Calculated properties

CCCHCHCC* → CCHCHCC* + C* on Mo(111) by harmonic transition-state theory on RPBE//rev-vdW-DF2 → log10 of the forward rate constant in s⁻¹ (200 °C) 1.8, log10 of the forward rate constant in s⁻¹ (300 °C) 3.8, log10 of the forward rate constant in s⁻¹ (400 °C) 5.2, log10 of the backward rate constant in s⁻¹ (300 °C, per site at unit coverages) 8.9
the reaction cyclo[C(CH(CH3)2)CH2CH2CH(CH3)CHCH]* → cyclo[C(CH(CH3)2)CH2CH2C(CH3)CHCH]* + H* on Ru(10-11) by harmonic transition-state theory on r2SCAN+rVV10//rev-vdW-DF2 (remark: the same calculation in rev-vdW-DF2 missed its lab check on barriers) → log10 of the forward rate constant in s⁻¹ (200 °C) 12.7, log10 of the forward rate constant in s⁻¹ (300 °C) 12.9, log10 of the forward rate constant in s⁻¹ (400 °C) 13.0, log10 of the backward rate constant in s⁻¹ (300 °C, per site at unit coverages) 6.1